## LaYIn2Sc4Te4 (No. 107)
LDA results
remark: doubtful: the cell and its end members may not have kept one structure
formation energy referenced to the P4mm phases of YInSc2Te2 and LaInSc2Te2: 4.084 meV per atom